Simulation summary

orthorhombic C₁₀H₁₀F₆N₂Ti (Ibam, #72)
functional: r2SCAN+rVV10 shifted to the HSE06 gap
refractive index at 589 nm (along a): 1.61
refractive index at 589 nm (along b): 1.97
refractive index at 589 nm (along c): 1.85

monoclinic SnTiSe₄ (P2/m, #10)
functional: r2SCAN+rVV10
mean Bader charge (Ti): 1.75 e
mean Bader charge (Sn): 1.35 e
mean Bader charge (Se): -0.78 e